First-principles data

K₃NbSe₂Te₂ (space group Fmm2), Te_Se⁰, 32-atom supercell by DFT-HSE06 -> computed largest spacing between adjacent energy levels near the Fermi level 1.903 eV, computed HOMO-LUMO gap 1.903 eV